{"formula": "low-density a-InGaZnO4 model with ρ = 4.75 g·cm⁻³", "case": "In atom (bonded to 5 O; 3.69 Å from the defect) at an O vacancy (charge +2; the missing O was bonded to 1 In, 1 Ga and 1 Zn; nearest metals Ga at 2.1 Å, In at 2.5 Å, Zn at 2.5 Å, In at 3.3 Å and Ga at 3.4 Å)", "xc": "HSE06 on r2SCAN geometries", "remark": "such values missed their lab check, which had only other elements; a learned potential made the glass; the sign means little, as η is near 1", "quadrupole coupling C_Q of ¹¹⁵In [MHz]": -143}